First-principles data

formula & space group & theory & remark & net magnetization [μB/atom] \\
\hline
aluminium antimonate & P2/c, #13 & PBE & - & 0.00 \\
Na2BaVO4F & I4/mcm & r2SCAN & - & 0.00 \\
Cu3 N1 Ni1 & Pm$\bar{3}$m, #221 & PBEsol & - & 0.00 \\
Zr2AuAl3 & P63/mmc & r2SCAN & - & 0.13 \\
Cs1 Mn1 O2 & C2/c, #15 & r²SCAN+U & - & 0.00 \\
CuGaI4 & I-4 & r²SCAN+D4 & - & 0.00 \\
Li5Ga2Al3S10 & C2 & PBE & - & 0.00 \\
Cl1 H1 Hf1 O2 & P2$_{1}$/m, #11 & HSE06 & - & 0.00 \\
Co2 F6 Li1 & P4$_{2}$/mnm, #136 & r2SCAN & the magnetic order is undecided & 0.78 \\
CrMoO3 & R3c & r2SCAN & - & 0.00 \\
As4 Ba2 Co1 Mn3 & P4$_{2}$/nnm, #134 & r2SCAN & - & 0.00 \\
gallium orthophosphate & I$\bar{4}$, #82 & PBE & - & 0.00 \\
P2 Sc1 Sm1 & R$\bar{3}$m, #166 & r2SCAN & 4f moments left out & 0.00 \\
Ni1 Pd3 S4 & P4$_{2}$/m, #84 & r2SCAN & - & 0.00 \\
Ag1 Fe2 O4 & C2/m, #12 & r²SCAN+U & - & 0.71 \\
Br1 Co1 O3 Rb3 & P6$_{3}$/m, #176 & r²SCAN+U & the magnetic order is undecided & 0.12 \\